silicon (100)-(2×1) with a single chlorine on each dimer atom, etch step (*Si)2(*SiCl)Si• + SF4(g) → (*Si)2(*SiCl)SiF + SF3(g) (the dangling bond taking F from SF4), simulation cell with a 1.18 nm² cross-section parallel to the surface by RPBE//r²SCAN+rVV10 (remark: not checked against measurements) => reactant adsorption energy before reaction (negative means binding) 0.57 eV, E_rxn, isolated reactants to isolated products -1.69 eV, ΔE from separated reactants to adsorbed products, prior to desorption -1.59 eV, desorption energy of the product molecule -0.09 eV
adsorbate-free α-MoO3(010), ligand transfer O* + NbCl5 → O-NbCl4* + Cl*, which hands Cl to a top Mo atom (originally bonded to 6 O), simulation cell with a 1.29 nm² cross-section parallel to the surface by RPBE//r²SCAN+rVV10 (remark: not checked against measurements; the slab may be too thin) => reactant adsorption energy before reaction (negative means binding) 0.48 eV, product energy with respect to the separated reactants 1.82 eV
amorphous SiO2 with 4.1 OH per nm², etch step (*O)3SiF + HCl(g) → (*O)2SiClF + *OH (HCl breaking the Si-O back bond), at a site where one Si atom starts bonded to F at 1.59, O at 1.60, O at 1.63, O at 1.63 Å, 1.45 nm² cell by HSE06-D3(BJ)//r²SCAN+rVV10 (remark: not checked against measurements; one patch of a glass that a learned potential made; one site of one small amorphous model; the reference surface relaxed to a lower form; the surface is metastable, as it has a lower form) => reactant adsorption energy before reaction (negative means binding) -0.45 eV, product energy with respect to the separated reactants -0.55 eV, reaction energy from the separated reactants to the product, at the best site found -1.08 eV
Ge(100)-(2×1), with one H on each dimer atom, reaction Ge-H* + InMe3 → Ge-InMe2* + CH4 (ligand exchange on a hydrogen-ended surface), 1.28 nm² cell by HSE06-D3(BJ)//r²SCAN+rVV10 (remark: not checked against measurements) => reactant adsorption energy (negative if bound) -0.69 eV, energy of reaction between isolated reactants and isolated products -1.64 eV, energy of the adsorbed products relative to the separated reactants, before desorption -1.80 eV, desorption energy E_des (gaseous product) 0.16 eV